Calculated properties

Task: estimate the r2SCAN+rVV10 result for the etch step *GaBr + Br2(g) → *GaBr-Br + Br (on 1 As), where Br is shared with Ga (Br2 splitting its Br-Br bond; once the site has reacted with 1 Br2) on bare GaAs(110) slab (1.35 nm² surface cell) (remark: not checked against measurements).
Answer: adsorption energy E_ads before reaction (negative = exothermic) -0.83 eV and product energy relative to the separated reactants -1.72 eV

Q: What does HSE06-D3(BJ)//r2SCAN+rVV10 give for the reaction O-SiCl3* + OH → O-SiCl2(OH)* + Cl (ligand's substitution by a radical; following O-H* + SiCl4 → O-SiCl3* + HCl; the grafted Si is bonded to one O of the surface) on OH-terminated α-cristobalite SiO2(101) with 4.9 OH nm⁻² as single silanols (1.63 nm² supercell) (remark: not checked against measurements)?
A: The adsorption energy E_ads of the reactant (negative = exothermic) is -0.07 eV, the reaction energy from separated reactants to separated products is -0.86 eV, the energy of the separated products relative to the separated reactants for the best site identified is -1.11 eV, the energy of reaction with all products still adsorbed, relative to the isolated reactants is -1.17 eV and the energy change on desorption of the product molecule (adsorbed → gas) is 0.31 eV.

Q: What does HSE06-D3(BJ)//r2SCAN+rVV10 give for the etch step (*Si)2(*SiH)Si(OH) + H2O2(g) → (*Si)(*SiH)Si(OH)2 + *Si(OH) (H2O2 breaking the Si-Si back bond) on Si(100)-2×1 with the dangling bond of every dimer atom saturated by one H (1.18 nm² surface cell) (remark: not checked against measurements)?
A: The adsorption energy E_ads before reaction (negative = exothermic) is -0.43 eV and the product energy relative to the separated reactants is -4.16 eV.

Task: estimate the rev-vdW-DF2//r2SCAN+rVV10 result for the etch step (*Ge)(*GeH)2GeBr + H2O(g) → (*Ge)(*GeH)GeBr(OH) + *GeH2 (H2O breaking the Ge-Ge chain bond) on H/Ge(110) at a coverage of one H on every top-layer Ge atom (1.36 nm² surface cell) (remark: not checked against measurements).
Answer: adsorption energy E_ads before reaction (negative = exothermic) -0.22 eV and product energy relative to the separated reactants 1.30 eV

Task: estimate the HSE06-D3(BJ)//r2SCAN+rVV10 with a ωB97M-V cluster correction result for the reaction Si-N-H* + Si2Cl6 → Si-N-Si(SiCl3)Cl2* + HCl (next cycle's ligand exchange; following N-H* + SiCl4 → N-SiCl3* + HCl and then N-SiCl3* + NH3 → N-SiCl2(NH2)* + HCl and then N-SiCl2(NH2)* + NH3 → N-SiCl(NH2)2* + HCl and then N-SiCl(NH2)2* + NH3 → N-Si(NH2)3* + HCl; the grafted Si is bonded to one NH of the surface; SiCl3 = trichlorosilyl) on β-Si3N4(0001) functionalized with 6.0 NH2 and 6.0 NH per square nanometer (1.50 nm² supercell) (remark: not checked against measurements).
Answer: adsorption energy E_ads of the reactant (negative = exothermic) -1.13 eV, reaction energy from separated reactants to separated products -0.49 eV, energy of reaction with all products still adsorbed, relative to the isolated reactants -0.82 eV and energy change on desorption of the product molecule (adsorbed → gas) 0.33 eV

Task: estimate the HSE06-D3(BJ)//r2SCAN+rVV10 result for the etch step (*C)2(*CH)CH + CH3(g) → (*C)2(*CH)C• + CH4(g) (CH3• taking H) on diamond(100)-(2×1), with one H on each dimer atom (1.01 nm² cell) (remark: not checked against measurements).
Answer: adsorption energy E_ads before reaction (negative = exothermic) -0.13 eV, reaction energy from separated reactants to separated products -0.10 eV, reaction energy ΔE_r (free reactants to adsorbed products, desorption excluded) -0.26 eV and energy required to desorb the volatile reaction product 0.15 eV

Q: What does RPBE//r2SCAN+rVV10 give for the reaction AsH3(g) → AsH2* + H* (dissociative adsorption; AsH2 goes to the In atom and H to the As atom) at two bonded surface atoms (bare In and bare As) on bare GaAs(110) (1.35 nm² surface cell) (remark: not checked against measurements)?
A: The E_ads before reaction (negative = bound) is -0.06 eV and the reaction energy from separated reactants to product is -0.14 eV.

Q: What does RPBE//r2SCAN+rVV10 give for the etch step CH3F(g) → CH3 (on 1 P) + F (on 1 In) (CH3F breaking its C-F bond) on clean (110) surface of InP (1.47 nm² surface cell) (remark: not checked against measurements)?
A: The E_ads before reaction (negative = bound) is 0.00 eV and the reaction energy relative to the separated reactants is -1.05 eV.

Q: What does r2SCAN+rVV10 give for the reaction O-H* + SiCl4 → O-SiCl3* + HCl (first ligand exchange) on hydroxylated In2O3(111) surface of the bixbyite phase, with 3.4 bridging OH per nm² (1.78 nm² supercell) (remark: not checked against measurements; includes a rearrangement of the surface)?
A: The adsorption energy E_ads of the reactant (negative = exothermic) is -1.48 eV.

Task: estimate the rev-vdW-DF2//r2SCAN+rVV10 result for the reaction AlMe3 → AlMe2* + Me* (dissociative adsorption) on bare Ni(111) (0.83 nm² cell) (remark: not checked against measurements).
Answer: E_ads before reaction (negative = bound) -1.44 eV and reaction energy from separated reactants to product -1.80 eV

Task: estimate the HSE06-D3(BJ)//r2SCAN+rVV10 result for the reaction In(CH3)3(g) → In(CH3)2* + CH3* (dissociative adsorption; In(CH3)2 goes to the N rest atom and CH3 to the In adatom) at an adatom and the nearest rest atom (bare In and bare N) on clean InN(000-1)-2×2 with In adatoms (1.30 nm² cell) (remark: not checked against measurements).
Answer: E_ads before reaction (negative = bound) -2.80 eV and reaction energy from separated reactants to product -3.69 eV

Q: What does rev-vdW-DF2//r2SCAN+rVV10 give for the reaction Ni(CO)4 → Ni(CO)3* + CO (neutral ligand's displacement) on hydroxylated α-Al2O3(0001) surface (15.3 bridging OH nm⁻²) (1.37 nm² surface cell) (remark: not checked against measurements)?
A: The E_ads before reaction (negative = bound) is -0.37 eV, the reaction energy from separated reactants to separated products is 0.40 eV, the E(adsorbed products) − E(separated reactants), before desorption is 0.35 eV and the energy needed to release the adsorbed product into the gas phase is 0.05 eV.

Task: estimate the ωB97M-V//r2SCAN+rVV10 result for the ligand transfer F* + SiHCl(CH3)2 → H* + SiFCl(CH3)2, which hands H to a top Li atom (originally bonded to 5 F) on LiF (100) (1.18 nm² surface cell) (remark: not checked against measurements).
Answer: E_ads before reaction (negative = bound) -0.34 eV and ΔE (separated reactants → separated products, most stable surface structure found) 1.14 eV

Q: What does RPBE//r2SCAN+rVV10 give for the etch step CHF3(g) → CF (on 3 Ta) + F (on 1 Ta) + F (on 3 Ta) + H (on 1 Ta), where that H hasn't left its own atom, but only leans on the surface (CHF3 breaking its C-F bond) on clean θ-phase TaN(0001) surface with tantalum termination (0.89 nm² surface cell) (remark: not checked against measurements; its electronic state is in doubt; the surface is metastable, as it has a lower form)?
A: The E_ads before reaction (negative = bound) is 0.27 eV and the reaction energy relative to the separated reactants is -3.90 eV.